Calculated properties

zincblende Zn$_{0.67}$Mg$_{0.33}$O with 2.08% of the anion sites occupied by S, stress-free, one quasi-random Zn32Mg16O47S cell
functional: r2SCAN+rVV10
effective coordination number of sulfur: 4.0
average length of bonds to S: 2.249 Å

rock salt Zn0.67Mg0.33O with S on 4.17% of the anion sites, stress-free, one quasi-random Zn32Mg16O46S2 cell
functional: r2SCAN+rVV10
effective coordination number of sulfur: 6.0
average length of bonds to S: 2.305 Å